{"formula": "clean Ru(0001)", "case": "reaction C6H13S* → C6H12 + SH* at a full inhibitor layer of hexanethiol (bound by HexSH → C6H13S* + ½ H2; 5.7 per nm²), 1.57 nm² periodic slab model", "xc": "rev-vdW-DF2//r2SCAN+rVV10", "remark": "r2SCAN+rVV10 missed its lab check on layers' densities and losses", "reaction energy (to the adsorbed products) [eV]": 1.32}